DFT results

formula, space group, case, theory, remark, result
NbAs, I41md, -, "HSE06, intrinsic part, bands filled at 300 K", -, "spin Hall conductivity σ_SH from the HSE06 hybrid functional -152 ħ/e S/cm; σ_SH (HSE06, spin ∥ spin current) 18 ħ/e S/cm"
CuScS2, P3m1, (10-11) surface, r²SCAN, may be polar, specific surface energy 0.55 J/m²
K2ZnH4 (potassium tetrahydridozincate), "Pnma, orthorhombic", -, r²SCAN, -, ΔE_f -0.33 eV/atom
Rb2HgSnTe4, "I-42m, tetragonal", -, HSE, -, calculated E_g 1.41 eV
NaZn2InTe4, I-4, -, DD-r2SCANH with spin-orbit coupling, -, "DD-r²SCANH direct–fundamental gap difference E_g,dir − E_g 0.00 eV"
monoclinic AlNbO4, C2/m, "gap: HSE06, wavelength: 589, thickness: 500", "an independent-particle absorption spectrum (r2SCAN, shifted to HSE06's gap)", -, calculated energy of the absorption threshold above the fundamental gap 0.25 eV; optical constant n at 589 nm 2.01; double refraction for 589 nm light 0.080
BaIn2Ge2, "P-3m1, trigonal", -, r2SCAN+rVV10, -, bulk modulus B 49 GPa
LaGaOSe2, "Pca2_1, orthorhombic", -, HSE, -, calculated minimum direct energy gap 2.61 eV